First-principles data

compound & theory & remark & closest Al(ads)–Cu(surf) contact [Å] & nearest-neighbor distance from adsorbate Al to surface Al [Å] & closest C(ads)–Al(surf) contact [Å] & closest I(ads)–Al(surf) contact [Å] & largest C-C bond length inside the adsorbate [Å] & d_Al–C of the adsorbed species [Å] \\
\hline
AlCpI2 adsorbed on Al/Cu-terminated η2-CuAl(001) (axes b < c < a) & rev-vdW-DF2 & an adsorbate's ring lies on the surface, and has nearly left its metal & 2.37 & 3.03 & 2.11 & 2.86 & 1.57 & 1.98 \\